With GGA-PBE, we obtain for Sr2Mg2Pd6Pt3Al6 (R-3m) a net spin moment of 0.00 μ_B/atom.
Calculations on U2Sc (P6/mmm) with r²SCAN yield a net spin moment of 0.00 μ_B/atom.
With r2SCAN+rVV10, we obtain for rhombohedral Ba2N (R-3m, no. 166) a net spin moment of 0.00 μ_B/atom.
With r²SCAN, we obtain for triclinic K3ScO2I2 (P-1, no. 2) a net spin moment of 0.00 μ_B/atom.
With r2SCANh, we obtain for orthorhombic BaZnO2 (Pnma, no. 62) a net spin moment of 0.00 μ_B/atom.
Calculations on Ca2CO4 (Fddd) with r2SCAN+rVV10 yield a net spin moment of 0.00 μ_B/atom.
Calculations on monoclinic BiHf2TaO8 (P2, no. 3) with r²SCAN yield a net spin moment of 0.00 μ_B/atom.
Calculations on ferroelectric SnPS3 with GGA-PBE yield a net spin moment of 0.00 μ_B/atom.
Calculations on rhombohedral Li2MgS2 (R3m, no. 160) with r2SCANh yield a net spin moment of 0.00 μ_B/atom.
With r²SCAN, we obtain for CsNa2Pb2Cl7 (P4/mmm) a net spin moment of 0.00 μ_B/atom.
With GGA-PBE, we obtain for rhombohedral ZrSi4C5 (R3m, no. 160) a net spin moment of 0.00 μ_B/atom.
With r²SCAN, we obtain for tetragonal SrHfO3 (I4/mcm) a net spin moment of 0.00 μ_B/atom.